* niobium molybdenum nitride NbMoN2 (space group P-3m1, No. 164): DFT-LDA formation energy -1.3 eV atom⁻¹
* scandium indium nitride Sc5InN6 (space group C2/m, No. 12): SevenNet-0+D3(BJ) (machine-learned potential) formation energy -1.8 eV atom⁻¹
* ordered LiBr0.75Cl0.25 (space group Pm-3m, No. 221): MS2 (remark: doubtful: it includes the strain energy of another functional's geometry) formation energy -1.7 eV atom⁻¹
* yttrium titanium oxide YTiO3 (space group Pm-3m, No. 221): DFT (PBEsol) formation energy -3.1 eV atom⁻¹
* silver arsenide AgAs2 (space group I4/mcm, No. 140): r2SCAN meta-GGA (remark: doubtful: it includes the strain energy of another functional's geometry) formation energy 0.3 eV atom⁻¹
* RuNiAl4 intermetallic (space group R-3m, No. 166): DFT (PBE) (remark: doubtful: it includes the strain energy of another functional's geometry) formation energy -0.4 eV atom⁻¹
* K4AsF (space group R-3m, No. 166): DFT (PBE) formation energy -1.1 eV atom⁻¹
* Al3In3N4P2 (space group Amm2): r2SCAN+D3(BJ) (remark: doubtful: it includes the strain energy of another functional's geometry) formation energy -0.3 eV atom⁻¹